Calculated properties

* alpha-alumina, Bi incorporated on the Al sublattice, charge +1, spin 1/2, about C3 symmetry, nucleus: Bi with 6 O at 2.08 to 2.22 Å, part of the defect and with the most spin: PBEsol on HSE06 geometries (remark: the isotropic part lacks core polarization) ²⁰⁹Bi isotropic hyperfine parameter a 26581 MHz, anisotropic ²⁰⁹Bi hyperfine constant b (A∥ = a + 2b) 23.0 MHz
* diamond-cubic Ge (space group Fd-3m), Bi on Ge's site next to P on Ge's site, at the measured lattice, charge +1, spin 1/2, about Cs symmetry, nucleus: Bi with 3 Ge at 2.70 Å and 1 P at 2.76 Å, part of the defect, 2.76 Å from the atom with the most spin: r2SCAN on HSE06 geometries (remark: this charge is never the stable one; the isotropic part lacks core polarization) ²⁰⁹Bi isotropic hyperfine parameter a 7214 MHz, anisotropic ²⁰⁹Bi hyperfine constant b (A∥ = a + 2b) 91.8 MHz
* Si-I, bismuth–nitrogen defect pair (Bi_Si–N_i), charge +1, spin 1/2, about Cs symmetry, nucleus: Bi with 4 Si at 2.64 to 2.77 Å, part of the defect, 3.38 Å from the atom with the most spin: HSE (remark: sensitive to the k-mesh; the isotropic part lacks core polarization) ²⁰⁹Bi isotropic hyperfine parameter a 3542 MHz, anisotropic ²⁰⁹Bi hyperfine constant b (A∥ = a + 2b) 65.7 MHz